Formula, Symmetry, Functional, Result
rhombohedral NaBa3TaO6, R-3c, r²SCAN, principal EFG component Vzz at the O site -0.55 ×10²¹ V/m²; O-site field-gradient asymmetry parameter 0.75; O quadrupolar coupling constant CQ (absolute value) 0.339 MHz; highest nuclear quadrupole resonance frequency of oxygen 0.094 MHz
rhombohedral Mg2Ni3Ge, R-3m, r²SCAN, ε2 at 3 eV excluding the intraband (Drude) term 9.5; ε2 at 5 eV excluding the intraband (Drude) term 7.6